compound	space group	system	method	r2SCAN Ziman electron-phonon resistivity at 77 K, SOC-corrected where applicable [μΩ·cm]
Hf₃ZrB₄	Pmm2, orthorhombic	spin-orbit: if heavy	the Boltzmann equation for a metal (r2SCAN, scaled by Ziman's formula, with PBEsol's spin-orbit correction)	2.17